Al2Ti8C3N3 in P3m1 by PBEsol => DOS near E_F (about ±0.4 eV) 0.421 states/eV per atom, polycrystalline shear modulus in the Voigt-Reuss-Hill approximation 138.7 GPa, E_Hill 336.4 GPa, C11 392.6 GPa, C12 86.26 GPa, C13 116.8 GPa
NbPd6Sb in P4/mmm by HSE06 => atomic volume 15.6 Å^3/atom
Sr3STeSe in P2/m by PBEsol+D3(BJ) => atomic volume 29.7 Å^3/atom
Cu6Ag in Immm, (100) facet, 5.3 Å thick film by LDA => DOS near E_F (about ±0.2 eV) 0.373 states/eV per atom